Simulation summary

| crystal | case | theory | remark | center of gravity of the hafnium d level in the conduction band referenced to the valence band maximum [eV] | lower edge of the Hf d level in the conduction band relative to the VBM [eV] | upper limit of the conduction-band Hf d level above the valence band maximum (VBM) [eV] | occupancy of the Hf d level in the conduction band [%] | Hf character of the Hf d level in the conduction band [%] |
|---|---|---|---|---|---|---|---|---|
| Hf-doped β-Ga2O3 (C2/m, 4.17% of Ga sites substituted, 1.6×10²¹ cm⁻³) | neutral dopants periodically arranged on C_s sites with 6-fold oxygen coordination, undoped lattice constants from r2SCAN, SOC omitted | HSE06 on r²SCAN geometries | not checked against measurements | 7.15 | 6.52 | 7.56 | 0.0 | 53 |